DFT results

HSE06 hybrid DFT predicts that Zn on Si's site in diamond cubic Si (space group Fd-3m) (charge 0, spin 1, about C3v symmetry, nucleus: Si with 4 Si at 2.35 to 2.37 Å, 3.84 Å from the atom with the most spin, mean of 6 alike) (remark: the ground state is unsure; sensitive to the k-mesh; the isotropic part lacks core polarization) has a Si-29 contact hyperfine constant of -1.53 MHz and an anisotropic HF interaction constant b for ²⁹Si (defined by A∥ = a + 2b) of -2.28 MHz.
DD-PBE0 on HSE06 geometries gives Zn_Si in 4H-SiC (4H polytype, charge +1, spin 3/2, on the hexagonal site of Si, about C3v symmetry, nucleus: Si with 4 C at 1.87 to 1.89 Å, 1.87 Å from the atom with the most spin, mean of 3 alike) (remark: the isotropic part lacks core polarization) a Si-29 contact hyperfine constant of 6.61 MHz and an anisotropic HF interaction constant b for ²⁹Si (defined by A∥ = a + 2b) of -0.54 MHz.
PBEsol on HSE06 geometries predicts that the Ge_Si-C_Si complex in quartz (SiO₂) (space group #154) (charge -1, spin 1/2, about C1 symmetry, nucleus: Si with 4 O at 1.58 to 1.63 Å, 3.25 Å from the atom with the most spin) (remark: this charge is never the stable one; the isotropic part lacks core polarization) has a Si-29 contact hyperfine constant of -35.8 MHz and an anisotropic HF interaction constant b for ²⁹Si (defined by A∥ = a + 2b) of -1.50 MHz.
DD-PBE0 on HSE06 geometries gives Ti on Si's site in beta-Si3N4 (space group P63/m) (charge -2, spin 1, about Cs symmetry, nucleus: Si with 4 N at 1.64 to 1.74 Å, 3.17 Å from the atom with the most spin) (remark: the isotropic part lacks core polarization) a Si-29 contact hyperfine constant of -11.5 MHz and an anisotropic HF interaction constant b for ²⁹Si (defined by A∥ = a + 2b) of -0.79 MHz.